Calculated properties

| Crystal | Case | Theory | Remark | NQCC C_Q for Ga-71 [MHz] | Quadrupolar asymmetry parameter ηQ |
|---|---|---|---|---|---|
| InGaZnO₄ in a low-density amorphous state at 5.53 g/cm³ | Ga atom (bonded to 4 O; 3.75 Å from the defect) at an O vacancy (charge +2; the missing O was bonded to 1 Ga and 2 Zn; nearest metals Zn at 2.3 Å, Ga at 2.3 Å, Ga at 3.0 Å, Zn at 3.2 Å and Ga at 3.8 Å) | DFT (r2SCAN) | such values missed their lab check; a learned potential made the glass; includes a lasting rearrangement of the glass | -12.7 | 0.77 |